Calculations on trigonal GeSb2Te7Y2 (space group P3m1, trigonal) (+3% isotropic strain within the (0001) plane) with DFT (LDA) yield a volume of 31.6 Å³/atom.

With DFT-PBE, we obtain for Al6P2As3Sb (space group Cm) (-0.8% uniaxial strain along [001]) a longest distance from P to its first shell of neighbours of 2.427 Å and a mean transverse strain of 0.155 %.

With GFN1-xTB (tight binding), we obtain for rhombohedral GeN4Si2 (space group R3m, rhombohedral) (at 4 GPa) a volume of 9.3 Å³/atom.

Experimentally, BaTiO3 (Amm2) has a refractive index of 2.395 (orthorhombic, at 589 nm, least principal value). Experimentally, BaTiO3 (P4mm) has an electronic permittivity of 5.76 (square of refractive index). With DFT-PBEsol, we obtain for orthorhombic barium titanate a lowest optical phonon at the zone centre (negative if imaginary) of -78.39 cm⁻¹, a mean electronic relative permittivity of 6.027 and a long-wavelength refractive index (mean over directions) of 2.455.

Experiment gives unstrained SnSb (B1, Fm-3m) a density of 6.94 g/cm³. Calculations on rock salt tin antimonide (+3% isotropic strain within the (001) plane) with DFT-r2SCAN yield a density of 6.551 g/cm³, a mean distance to the nearest neighbour of 3.047 Å, a shortest distance from Sb to its first shell of neighbours of 3.047 Å, a longest distance from Sb to its first shell of neighbours of 3.163 Å and a strain normal to the (001) plane of -0.769 %.

Calculations on Lu2GaAlO6 (space group Cm) with HSE06@PBE yield a theoretical band gap of 5.48 eV.

Calculations on tetragonal Ag2CuTi (space group P4/mmm, tetragonal) (at 16 GPa) with DFT-PBE yield a density of states within about 0.2 eV of the Fermi level of 1.260 states/eV per atom, a mean Fermi velocity of 2.280 10⁵ m/s, a spin polarisation near the Fermi level of 42.23 % and a largest spin moment on one atom of 0.946 μB.

With GW (G0W0 from PBE), we obtain for rhombohedral ordered Sc0.5In0.5N (space group R-3m, rhombohedral) a theoretical smallest direct gap of 3.323 eV.

With DFT-PBE, we obtain for orthorhombic ordered GeHf0.5Ti0.5O3 (space group Pmm2, orthorhombic) a volume of 13.5 Å³/atom.

Calculations on trigonal ordered LiCl0.5I0.5 (space group P3m1, trigonal) with PET-MAD-S 1.6 (machine-learned potential) yield a volume of 26.2 Å³/atom.

With DFT (LDA), we obtain for hexagonal Ga2MnO6Si (space group P-6m2, hexagonal) a density of states within about 0.2 eV of the Fermi level of 0.182 states/eV per atom, a spin polarisation near the Fermi level of -7.06 % and a largest spin moment on one atom of 3.123 μB.

Calculations on AlIn5SbAs5 (space group Pm) with DFT-PBEsol yield a volume of 28.3 Å³/atom.

Calculations on trigonal Al5BN6 (space group P3m1, trigonal) (at 10 GPa) with PBE0@PBE yield a theoretical band gap of 6.68 eV.

Calculations on silver (Ag) (+3% uniaxial strain parallel to [110]) with DFT-PBEsol (remark: doubtful) yield an energy relative to the unstrained cell of 0.736 meV/atom.

Calculations on LuScO2Br2 (space group P4mm) (-3.6% biaxial strain in the (001) plane, other dimensions held) with PBE+D3(BJ) yield an energy relative to the unstrained cell of 34.37 meV/atom and a mean in-plane stress, positive in tension of -8.783 GPa.

When CaCd (Pm-3m) is measured, a = 3.83 Å (bcc). With DFT-PBEsol, we obtain for B2 CaCd a lattice constant a of 3.773 Å, a density of 4.715 g/cm³ and a mean distance to the nearest neighbour of 3.268 Å.